First-principles data

Eu₂Pt₂In (space group C2/c) / r2SCAN / electrons per atom (filled shells, Eu 5d) 1.6 / band centre from the Fermi level (filled shells, Eu 5d) -2.88 eV / electrons per atom (filled shells, Eu 4f) 6.8 / band centre from the Fermi level (filled shells, Eu 4f) -0.34 eV / electrons per atom (filled shells, Pt 5d) 9.0 / band centre from the Fermi level (filled shells, Pt 5d) -3.25 eV
LiEuSiO4 (space group P21/c) / r2SCAN / electrons per atom (filled shells, O 2p) 5.1 / band centre from the valence band top (filled shells, O 2p) -2.43 eV
Rb3CdB5O10 (space group P21/c) / r2SCAN / electrons per atom (filled shells, O 2p) 5.0 / band centre from the valence band top (filled shells, O 2p) -2.64 eV
Y₅Mg₄Al₄ (space group I4/m) / r2SCAN / electrons per atom (filled shells, Y 4d) 2.0 / band centre from the Fermi level (filled shells, Y 4d) -1.35 eV / electrons per atom (filled shells, Al 3p) 3.0 / band centre from the Fermi level (filled shells, Al 3p) -1.63 eV
La₂ZnGe₆ (space group Cmce) / r2SCAN / electrons per atom (filled shells, La 5d) 2.2 / band centre from the Fermi level (filled shells, La 5d) -2.83 eV / electrons per atom (filled shells, La 4f) 0.2 / band centre from the Fermi level (filled shells, La 4f) -1.79 eV / electrons per atom (filled shells, Zn 3d) 9.9 / band centre from the Fermi level (filled shells, Zn 3d) -7.89 eV
Ca₄ZnIn (space group C2/c) / r2SCAN / electrons per atom (filled shells, Zn 3d) 10 / band centre from the Fermi level (filled shells, Zn 3d) -7.17 eV / electrons per atom (filled shells, In 5s) 1.7 / band centre from the Fermi level (filled shells, In 5s) -5.17 eV / electrons per atom (filled shells, In 5p) 3.8 / band centre from the Fermi level (filled shells, In 5p) -1.13 eV
Rh10As4P (space group R-3m) / r2SCAN / electrons per atom (filled shells, P 3p) 3.3 / band centre from the Fermi level (filled shells, P 3p) -5.61 eV
FeNiB₂ (space group Amm2) / r2SCAN / electrons per atom (filled shells, Fe 3d) 6.8 / band centre from the Fermi level (filled shells, Fe 3d) -2.96 eV / electrons per atom (filled shells, Ni 3d) 8.7 / band centre from the Fermi level (filled shells, Ni 3d) -2.95 eV / electrons per atom (filled shells, B 2p) 2.7 / band centre from the Fermi level (filled shells, B 2p) -5.79 eV
C₁₀H₁₈OS₄ (space group P2₁) / r2SCAN+rVV10 / electrons per atom (filled shells, S 3p) 4.0 / band centre from the valence band top (filled shells, S 3p) -2.33 eV
Mn3Pt12In (space group P4/mmm) / r2SCAN / electrons per atom (filled shells, In 5p) 2.1 / band centre from the Fermi level (filled shells, In 5p) -4.79 eV
Ag2GaS3 (space group Imm2) / r2SCAN / electrons per atom (filled shells, Ag 4d) 9.7 / band centre from the Fermi level (filled shells, Ag 4d) -3.41 eV / electrons per atom (filled shells, Ga 4s) 1.0 / band centre from the Fermi level (filled shells, Ga 4s) -7.99 eV / electrons per atom (filled shells, Ga 4p) 1.7 / electrons per atom (filled shells, S 3p) 4.7
NaPd4P2 (space group Cmmm) / r2SCAN / electrons per atom (filled shells, Pd 4d) 9.3 / band centre from the Fermi level (filled shells, Pd 4d) -3.15 eV / electrons per atom (filled shells, P 3p) 3.6 / band centre from the Fermi level (filled shells, P 3p) -4.78 eV